Simulation summary

clean W(100), one impact of a neutral 8 eV He atom, incident along the normal, on a line that passes 0.90 Å from W at the top and 1.31 Å from W 1.5 Å below the top, slab at 0 K, at the moment of the greatest force on the projectile; r2SCAN+rVV10 on r2SCAN geometries (remark: not checked against measurements; one trajectory, not a mean); potential energy (relative to the slab at rest and the projectile far away) 5.74 eV
clean Pt(111), one impact of a neutral 6.8 eV Xe atom, incident at 45° from the normal, on a line that passes 0.88 Å from Pt at the top and 1.29 Å from Pt at the top, slab at 0 K, at the moment of the greatest force on the projectile; r2SCAN+rVV10 on r2SCAN geometries (remark: not checked against measurements; one trajectory, not a mean); potential energy (relative to the slab at rest and the projectile far away) 3.01 eV